| compound | space group | case | theory | remark | result |
|---|---|---|---|---|---|
| Zr4AuGa | P4/mcc | (101) surface, 8.4 Å film | BEEF-vdW | - | computed bandgap energy 0.00 eV |
| Bi2Co2TaSc | Pmn2_1, #31 | (100) face, 4.3 Å slab | HSE06 | - | computed lowest direct band-gap energy E_dir 0.940 eV |
| InAl3AsSb3 | Cm | (010) surface, 10.8 Å film | HSE06 | - | surface formation energy 0.54 J m⁻² |
| Al4CuNi2Ir | Pmm2, #25 | neutral iridium vacancy (VIr) (next to 8 Al, 3 Cu and 3 Ir), 32-atom cell, μi = μi(pure element) | r2SCAN+rVV10 | - | energy of formation 1.69 eV |
| Ir4Ta3ZrSi4 | Pm, #6 | niobium atom occupying a tantalum lattice site (NbTa) (next to 6 Ir, 5 Si and 4 Ta), on 1 of 6 sublattice sites | PBEsol | - | density of electronic states g(E) within roughly 0.4 eV on either side of the Fermi level 0.418 states/eV per atom |
| RbKCa2Sb2 | P4mm | neutral Rb-on-K antisite, 24-atom cell | r2SCAN | - | largest displacement magnitude among host-lattice atoms 0.042 Å |
| AlCu2PtSc4 | R-3m, #166 | silver atom occupying a copper lattice site (AgCu), on 1 of 8 sublattice sites | r2SCAN | - | density of electronic states g(E) within roughly 0.4 eV on either side of the Fermi level 0.613 states/eV per atom |
| Co2P2O7 | P2_1/c, #14 | (010) face, 14.5 Å slab | MS-PBEl | not the ground state | magnetic moment per atom 0.55 Bohr magnetons per atom |
| MnV2Ti2 | I4/mmm, #139 | (110) face, 4.3 Å slab | PBEsol+DMFT | - | computed bandgap energy 0.00 eV |
| Ir2Y5Sb | Fmmm, #69 | neutral antimony vacancy (VSb), calculated in a cell of 32 atoms | r2SCAN | - | density of electronic states g(E) within roughly 0.4 eV on either side of the Fermi level 0.815 states/eV per atom |
| Mg3RhCu2 | P4/mmm | (110) surface, 4.4 Å film | HISS | - | computed bandgap energy 0.00 eV |
| Ti2ZrHfAs2 | I4mm, #107 | neutral titanium antisite on the zirconium site (TiZr), calculated in a cell of 30 atoms | r2SCAN+SOC | - | density of electronic states g(E) within roughly 0.4 eV on either side of the Fermi level 0.548 states/eV per atom |